{"formula": "bare a-Al2O3 surface", "case": "surface Al atom (bonded to 5 O, and to N of the adsorbate; 0.9 Å below the adsorbate-free surface's top heavy atom) beside reacted SiMe3(NMe2) (split into C4H12NSi (on Al and O) and CH3 (on Al)), adsorbed at an areal density of 0.90/nm²", "xc": "HSE06 ΔSCF on r2SCAN+rVV10 geometries", "remark": "its lab check passed, but had no case like this; one small patch, and a learned potential made the glass; its calibration, in a metal, may not carry over; other products may be lower", "Al 2p3/2 core ionization energy (relative to the vacuum level of the surface with no adsorbate, calibrated using one experimental peak) [eV]": 80.19}